First-principles data

Crystal; Symmetry; Case; Theory; Remark; Result
amorphous mixed oxide of indium, gallium and zinc in the atomic proportions 2:1:3; -; "O atom (bonded to 1 In, 1 Ga and 1 Zn; 3.79 Å from the defect) (the lower in shift of 2 such) at interstitial H (charge +1; as a hydroxyl; nearest metals Zn at 2.5 Å, Zn at 2.5 Å, Zn at 2.6 Å, In at 2.7 Å and In at 3.2 Å)"; DFT-r2SCAN; "not checked against measurements; a learned potential made the glass; includes a lasting rearrangement of the glass; without the cell's charged background, about 0.2 eV higher per unit of positive charge; with the core hole its sign may differ"; "initial-state O 1s binding-energy shift (relative to its element's mean in the defect-free film) -0.23 eV; initial-state O 1s binding-energy shift (relative to the same atom without the defect) 0.10 eV"
amorphous La2Si2O7; -; one H2O molecule, at one cell's lowest site, centred 2.14 Å from the nearest atom of the undisturbed glass, closest contact H to O 1.52 Å, at rest; r2SCAN+rVV10; "a learned potential made the glass; bonds of the glass change; for the intact gas, which may also react with the glass; a lower site may be missing"; "harmonic wavenumber of the guest with the glass held still (7th highest mode) 340 cm-1; harmonic wavenumber of the guest with the glass held still (8th highest mode) 300 cm-1; harmonic wavenumber of the guest with the glass held still (9th highest mode) 260 cm-1"
CH₃CHC(a) → CH₂CHC(a) + H(a) on Ti₅Si₃(0001)-Si/Ti; -; -; r2SCAN+rVV10//rev-vdW-DF2; "the same calculation in rev-vdW-DF2 missed its lab check; run without spin, with rev-vdW-DF2's change with spin added; the program warned about an electronic state; the barrier may be too low, as DFT didn't follow the whole path"; activation barrier from the adsorbed reactant 0.69 eV
vacancy on the Ga site near the interface of SiO₂ and GaN (1-100); -; distance from interface 1 into GaN = 6.3 Å, 4 bonds to N; DFT-HSE06; "one site in one model; a metastable level; a broken-symmetry spin state; this method missed its lab check"; "transition level above valence band of GaN (+1/0) 0.71 eV; transition level below conduction band of GaN (+1/0) 2.50 eV; transition level above valence band of amorphous SiO2 (+1/0) 1.61 eV; transition level below conduction band of amorphous SiO2 (+1/0) 5.87 eV"
gallium(III) phosphide; -; nitrogen-on-phosphorus substitution neighboring a gallium vacancy, defect charge -3, point group C3v; HSE06 at r2SCAN's lattice; -; mean distance from N to 3 Ga neighbours (for the defect's N, 64-site cell, one k-point) 1.910 Å
ordered Hf₀.₅Zr₀.₅O₂; Pc; aluminum-on-zirconium substitution neighboring a carbon-on-oxygen substitution, polar orthorhombic phase, Hf and Zr in alternate (001) planes, charge 0, spin 1/2, on the O site with 1 Hf and 2 Zr at a mean 2.11 Å, about C1 symmetry, nucleus: Hf with 7 O at 2.03 to 2.84 Å and 1 C at 2.31 Å, 2.31 Å from the atom with the most spin; DD-PBE0 on HSE06 geometries; the isotropic part lacks core polarization; "isotropic ¹⁷⁷Hf hyperfine coupling a -26.1 MHz; axial ¹⁷⁷Hf hyperfine coupling b (A∥ = a + 2b) 0.50 MHz"
dissociation step CoH(PF₃)₄(ad) → CoH(PF₃)₃(ad) + PF₃(ad) on Co/Si-terminated CoSi(100) precovered with 14.1 × 10¹⁴ Si atoms/cm²; -; simulation cell of 1.56 nm² in the surface plane; harmonic transition-state theory on RPBE//rev-vdW-DF2; may be too fast, as any rise to the separated fragments isn't counted; log10 of the reaction probability per collision from the gas (300 °C) -25.1
In/wurtzite ZnO(10-10) (single adatom, bare surface); -; -; transition-state theory on HSE06//r2SCAN+rVV10 with r2SCAN+rVV10's prefactor; "the same calculation in r2SCAN+rVV10 missed its lab check on barriers; the program warned about an electronic state"; "rate per path of hopping in the second easiest direction (25 °C) 1.4e-11 s⁻¹; rate per path of hopping in the second easiest direction (100 °C) 6.6e-07 s⁻¹; rate per path of hopping in the second easiest direction (250 °C) 0.14 s⁻¹; rate per path of hopping in the second easiest direction (400 °C) 120 s⁻¹"
amorphous SiO₂ with 4.1 OH groups per square nanometer; -; "reaction O-H* + O-NbF4* → (O)2NbF3* + HF (later ligand exchange; following O-H* + NbF5 → O-NbF4* + HF; the grafted Nb is bonded to one O and one OH of the surface), 1.45 nm² slab cell"; transition-state theory on HSE06-D3(BJ)//r2SCAN+rVV10; "r2SCAN+rVV10 missed its lab check on barriers; a lower path may exist; one patch of a glass that a learned potential made; the products lie above the transition state; the saddle may be that of another motion"; "log10 of the rate constant of crossing the barrier in s⁻¹ (100 °C) -1.4; log10 of the rate constant of crossing the barrier in s⁻¹ (200 °C) 1.8; log10 of the rate constant of crossing the barrier in s⁻¹ (300 °C) 3.9; log10 of the rate constant of crossing the barrier in s⁻¹ (400 °C) 5.4"
H at an interstitial site in amorphous In-Y oxide (In:Y = 5:1 at. ratio); -; E_F at the CBM, referenced to ½H₂; HSE06 (relaxed in HSE06); "a learned potential made the glass; not checked against measurements"; "standard deviation over sites of the formation energy (charge +1) 0.26 eV; standard deviation over sites of the formation energy (charge -1, counting only the hydride at -1) 0.36 eV"
rutile GeO2; P42/mnm; Cu on Ge's site, net spin 2 μB at charge -1 and 1 μB at charge -2; DD-r2SCAN; such values missed their lab check; "vertical emission energy if radiative (electron capture at charge -1) 0.99 eV; vertical photoionization energy (electron release from charge -2) 2.86 eV; vertical emission energy if radiative (hole capture at charge -2) 2.14 eV; vertical photoionization energy (hole release from charge -1) 4.01 eV"
amorphous HfO₂ film on amorphous InGaZn₄O₇; -; "O atom (bonded to 1 Ga at 1.84 Å, 1 Zn at 1.99 Å and 1 In at 2.15 Å; 2.0 Å from the defect's centre; 1.9 Å into the amorphous InGaZn4O7 from the interface) at a Zn vacancy with added H (charge -1; 1.4 Å into the amorphous InGaZn4O7 from the interface) in a stack"; DFT-HSE06; "one small model of the interface; includes a wider rearrangement of the stack; the passivant doesn't stay bonded at the defect"; intrinsic-atomic-orbital (IAO) charge of O (ground state) -0.94 e
clean (10-10) surface of AlN; -; C atom (bonded to 2 F and C) of intact adsorbed hexafluorobutadiene, at a coverage of 1.08/nm²; r2SCAN on r2SCAN+rVV10 geometries; "at best metastable, as a reacted form is lower; less sure, as electrons probably drifted into a level that the hole pulls down"; "Bader charge of C (with the core hole, counting its charge) 0.30 e; adsorbate's gain of Bader electrons with the core hole (which overstates the charge transfer) 0.31"
individual silver atom adsorbed on the (111) surface of rhodium under an equibiaxial compressive strain of 3%; -; -; DFT-PBEsol; -; "distance to the nearest Rh atom (at the easiest hop's saddle) 2.62 Å; height above the clean surface's outermost atom (at the easiest hop's saddle) 2.23 Å; Bader charge (at the easiest hop's saddle) 0.15 e; magnitude of its Hirshfeld spin moment (at the easiest hop's saddle) 0.00 μB"
one Cl atom replacing one O atom in amorphous In-Ga-Zn oxide (In:Ga:Zn atomic ratio 4:2:3); -; site: O, original bond lengths: O–Ga 1.89 and 1.92 Å, O–In 2.29 and 2.30 Å; HSE06 (relaxed in HSE06); "a learned potential made the glass; not checked against measurements; one site in one model; may include the glass's own relaxation"; Fermi level, counted upwards from the conduction band minimum, at which the ion takes two electrons and parts into a neutral O vacancy and a distant ion (charge +1) 0.48 eV
dissociation of adsorbed HCHO into adsorbed HCO and H on Mo(110) with 2.3 preadsorbed Cp ligands per nm²; -; simulation cell of 1.75 nm² in the surface plane; optB88-vdW//rev-vdW-DF2; the same calculation in rev-vdW-DF2 missed its lab check on clean surfaces' barriers; "activation barrier from the adsorbed reactant 0.39 eV; reverse activation barrier from the separately adsorbed products 0.75 eV"
monoclinic hafnium dioxide; -; tungsten-on-hafnium substitution, optimal growth conditions for doping, W at 0 eV and Hf at -5.11 eV on a chemical-potential scale where the pure elements are 0; r2SCAN with HSE06 band edges; not checked against measurements; formation energy with Fermi level at valence band top (charge -3) 16.47 eV
amorphous In-Ga-Zn oxide (In:Ga:Zn = 10:1:1); -; "Ga atom (bonded to 4 O; 2.87 Å from the defect) at an O vacancy with one H 2.3 Å away (charge -1; as H on metal; the missing O was bonded to 3 In; the metals nearest to the vacant site are In at 1.5 Å, In at 1.9 Å, In at 2.3 Å, In at 3.1 Å and In at 3.5 Å)"; DFT-r2SCAN; "not checked against measurements; a learned potential made the glass; it may ionize in a larger cell; metals trap two of the electrons, and in HSE06 such forms are almost never as stable as charge +1; without the cell's charged background, about 0.2 eV higher per unit of positive charge; with the core hole its sign may differ"; "initial-state Ga 1s binding-energy shift (relative to its element's mean in the defect-free film) 0.18 eV; initial-state Ga 1s binding-energy shift (relative to the same atom without the defect) -0.12 eV"
ordered GeSe₀.₂₅S₀.₇₅; P-1; nitrogen-on-sulfur substitution, ordered alloy, 3-fold Ge-coordinated 2i site, mean neighbor distance 2.44 Å, growth limit where the defect forms most readily, μ − μ(element) = -1.03 eV for N and -0.6 eV for S; r2SCAN+rVV10 with HSE06 band edges; not checked against measurements; "formation energy with Fermi level at valence band top (charge 0) 2.45 eV; formation energy with Fermi level at valence band top (charge -1) 2.67 eV; formation energy with Fermi level in mid gap 1.86 eV"
reaction H₂O* + I* → HI* + OH* on Al-terminated Ni₂Al₃(10-11); -; -; harmonic transition-state theory on optB88-vdW//rev-vdW-DF2; "the same calculation in rev-vdW-DF2 missed its lab check on barriers; a lower minimum lies just before the saddle"; "log10 of the forward rate constant in s⁻¹ (200 °C, per site at unit coverages) 5.9; log10 of the forward rate constant in s⁻¹ (300 °C, per site at unit coverages) 7.1; log10 of the forward rate constant in s⁻¹ (400 °C, per site at unit coverages) 7.9"
interstitial Cl in loosely packed, low-density amorphous InGaZnO₄ (4.75 g/cm³); -; site where it relaxes to chloride at q = -1, with Cl–Zn bonds of 2.31 and 2.41 Å, Fermi level at the CBM, referenced to ½Cl₂; DFT-r2SCAN; "a learned potential made the glass; not checked against measurements; one site in one model"; formation energy (charge -1) -2.06 eV
amorphous Ga-Zn-O with Ga:Zn = 1:5; -; "Zn atom (bonded to 4 O; 3.71 Å from the defect) at an O vacancy (charge 0; the missing O was bonded to 2 Ga and 1 Zn; nearest metals Ga at 1.3 Å, Ga at 1.5 Å, Zn at 2.6 Å, Zn at 3.1 Å and Zn at 3.1 Å)"; HSE06 on r2SCAN geometries; "such values missed their lab check; a learned potential made the glass"; quadrupole coupling C_Q of ⁶⁷Zn 23.3 MHz
amorphous mixed oxide of indium, gallium and zinc in the atomic proportions 1:1:2; -; "Zn atom (bonded to 4 O; 3.50 Å from the defect) at interstitial H (charge -1; as a hydroxyl; nearest metals Ga at 2.3 Å, Zn at 2.4 Å, In at 3.0 Å, Ga at 3.1 Å and In at 3.1 Å)"; DFT-r2SCAN; "not checked against measurements; a learned potential made the glass; it may ionize in a larger cell; metals trap two of the electrons, and in HSE06 such forms are almost never as stable as charge +1; without the cell's charged background, about 0.2 eV higher per unit of positive charge; with the core hole its sign may differ"; "initial-state Zn 1s binding-energy shift (relative to its element's mean in the defect-free film) 0.40 eV; initial-state Zn 1s binding-energy shift (relative to the same atom without the defect) -0.08 eV"
protonolysis reaction HfF₄ + (CH₃)₂NNH₂ → Hf(CH₃N(CH₃)NH)F₃ + HF in the gas phase; -; -; collision-limit rate theory on CCSD(T)//ωB97X-D3(BJ); "the same calculation in ωB97M-V missed its lab check on rates; no saddle was found, and the real rate may be far lower"; "log10 of an upper bound on the rate constant in cm³ molecule⁻¹ s⁻¹ (100 °C, high-pressure limit) -15.9; log10 of an upper bound on the rate constant in cm³ molecule⁻¹ s⁻¹ (200 °C, high-pressure limit) -14.7; log10 of an upper bound on the rate constant in cm³ molecule⁻¹ s⁻¹ (300 °C, high-pressure limit) -13.9; log10 of an upper bound on the rate constant in cm³ molecule⁻¹ s⁻¹ (400 °C, high-pressure limit) -13.4"
Ta₂AlC; P6₃/mmc; molybdenum-on-tantalum substitution; PBEsol on r2SCAN geometries; not checked against measurements; solution energy (against bulk Mo and bulk Ta) 0.76 eV
corundum (aluminium oxide); -; nickel-on-aluminum substitution, N↑ − N↓ equivalent to 0 μB at q = +1 and 1 μB at q = 0; DFT-HSE06; -; "transition level above valence band (+1/0) 1.48 eV; transition level below conduction band (+1/0) 6.63 eV"
HfO₂:Gd (Pca2₁, 6.25% cation-site substitution, 1.56% of O sites vacant for charge balance); -; in-plane cell vectors of the polar phase's (001) plane scaled by +2% biaxial strain, own orientation of lowest energy, one special quasi-random Hf₃₀Gd₂O₆₃ cell; r2SCAN+rVV10; not checked against measurements; energy relative to the polar Pca21 film -15.5 meV per formula unit
vitreous MgSiO₃; -; reaction Mg-O + H2 → Mg-H + H-O of one molecule with one Mg-O bond, at one 2.01 Å bond picked for a low transition state, with the attacked Mg bonded to 4 O, and the leaving O to 1 Si and 3 Mg at angles of 88°, 91° and 122° to the bond, before the molecule comes; r2SCAN+rVV10; a learned potential made the glass; "Bader charge of the attacked Mg 1.68 e; Bader charge of the leaving O -1.66 e"
adsorbate-free monoclinic ZrO₂(001) surface; -; ordered monolayer of the sulfonic acid C4H10O3S (R-SO3H → RSO3* + H*, R = butyl, H* on a surface anion), coverage 3.73 molecules nm⁻², 1 per surface cell; BEEF-vdW on rev-vdW-DF2 geometries; "this kind of calculation missed its lab check; such changes were mostly too negative; the surface may rebuild to a lower form"; change in work function on coating (the step in the vacuum level, with no band bending) -0.79 eV
wurtzite GaN; P63mc; B on Ga's site next to interstitial N, charge +3, Cs symmetry, local vibrational mode: the 5th highest of 13, mostly of atoms other than the defect's N and B; DFT-r2SCAN; -; isotope shift of the harmonic wavenumber (¹⁵N in place of ¹⁴N at the defect's N) -1.8 cm-1
OCHCH₂CO* + O* → OCCH₂CO* + OH* step on the (100) surface of Ir; -; -; optB88-vdW//rev-vdW-DF2; the same calculation in rev-vdW-DF2 missed its lab check; activation barrier from the separately adsorbed reactants 0.70 eV
Zn_n (n = 2) on O-precovered Ru(0001) (¼ ML O in hcp hollows, 2×2 periodicity); -; lowest-energy flat-lying configuration; r2SCAN+rVV10; the slab's magnetism may be an artefact; "shortest Zn-Zn distance within the cluster 2.53 Å; shortest distance to a surface Ru atom 2.55 Å; net Bader charge on the cluster 0.62 e; net Hirshfeld spin moment on the cluster 0.0 μB; adhesion energy against the free cluster frozen in this shape (positive if bound) 3.34 eV"